{"formula": "solute AlF₂(H₂O)-NHAl(OH)₂(H₂O) in liquid H2O", "case": "reactant state, dash marks the bond to be attacked", "xc": "ωB97M-V/SMD//B3LYP-D4", "Wiberg bond order between the central Al and the leaving N": 0.46, "IAO atomic charge at the Al centre [e]": 1.65, "leaving N atom charge (IAO) [e]": -1.07, "HOMO energy level (E_HOMO) [eV]": -11.165, "LUMO energy level (E_LUMO, potentially a diffuse state) [eV]": 0.431}